Simulation summary

Compound  Symmetry  System  Theory  Result
PbIn  R-3m  -  DFT (PBEsol)  density of states within about 0.2 eV of the Fermi energy 0.448 states/eV per atom; average band velocity magnitude at EF 12.19 10⁵ m/s
zinc-blende MnN  -  +2% biaxial strain parallel to (110)  DFT (PBE)  density of states within about 0.2 eV of the Fermi energy 0.645 states/eV per atom; average band velocity magnitude at EF 1.574 10⁵ m/s
MoSi2-type Cr₂Al  -  uniaxially strained by +2% along [110]  DFT (PBE)  density of states within about 0.2 eV of the Fermi energy 0.880 states/eV per atom; average band velocity magnitude at EF 2.619 10⁵ m/s; elastic strain energy 4.318 meV atom⁻¹; longitudinal stress in uniaxial tension (+) or compression (−) 5.676 GPa
HfWNbC₃  P3m1  in the unit cell of HfWVC₃  DFT (PBE)  density of states within about 0.2 eV of the Fermi energy 0.327 states/eV per atom; directionally averaged bare plasma frequency 4.808 eV; free-carrier plasma energy in the ab plane 4.699 eV; intraband plasma frequency ωp (E ∥ c) 5.018 eV; directionally averaged resistivity–mean free path product 12.69 10⁻¹⁶ Ω m²; resistivity–mean free path product in the basal plane 12.89 10⁻¹⁶ Ω m²
Hg₃Te₂S  I4/mmm  P = 3 GPa  r2SCAN+rVV10  density of states within about 0.2 eV of the Fermi energy 0.444 states/eV per atom
ZrPtP2Cl2  P2/m  -  DFT (PBEsol)  density of states within about 0.2 eV of the Fermi energy 0.278 states/eV per atom
ScB₄P₅  R3m  -  GFN1-xTB (tight binding)  density of states within about 0.2 eV of the Fermi energy 0.964 states/eV per atom
PbNaO₂  P4/mmm  -  rSCAN  density of states within about 0.2 eV of the Fermi energy 0.165 states/eV per atom; average band velocity magnitude at EF 8.209 10⁵ m/s